compound; space group; system; method; remark; result
TiW; Cmmm; +2% biaxial strain in the (010) plane; DFT-PBE; -; "density of states within about 0.2 eV of the Fermi energy 1.488 states/eV per atom; mean Fermi velocity ⟨v_F⟩ 3.834 10⁵ m/s; strain energy per atom 10.20 meV/atom; half-trace of the in-plane stress tensor (compression negative) 4.973 GPa"
TiMoN2; P-3m1; -; MACE-MPA-0 (machine-learned potential); -; "shear modulus (VRH average) 164.7 GPa; isotropic Young's modulus in the Voigt–Reuss–Hill (VRH) scheme 428.7 GPa; C11 578.5 GPa; C12 233.1 GPa; C13 230.6 GPa; C33 709.3 GPa"
Hf2ZrNb2N5; Immm; (001)-plane biaxial strain: +2.25%; DFT-PBEsol; -; "d_max from N to its first coordination shell 2.277 Å; lattice strain Δd/d_0 of the (001) planes -1.813 %"
BaSrHf2O6; P4/mmm; -; DFT-PBE; doubtful; m_h* (harmonic average over directions) 1.242 m0
vacancy-ordered double perovskite Rb2SnBr6; Fm-3m; -; RPBE; -; m_e* 0.57 m0
Eu2PtAu; Fm-3m; (001)-plane biaxial strain: +1.2%; DFT-PBEsol; -; magnetic moment 3.5 Bohr magnetons per atom
W4MoC5; Cm; uniaxial strain ∥ [010]: -1%; MACE-MPA-0 (machine-learned potential); -; "strain energy per atom 2.058 meV/atom; uniaxial tensile stress (negative in compression) -6.432 GPa"
In3AlP2Sb2; R3m; -; DFT-PBE; -; "C44 21.64 GPa; Poisson's ratio (Voigt–Reuss–Hill average) 0.290; estimated Vickers hardness (empirical correlation) 3.512 GPa; aggregate compressional wave velocity V_P 4.092 km s⁻¹; speed of sound (shear waves, polycrystal) 2.226 km s⁻¹; Θ_D (elastic) 238.1 K"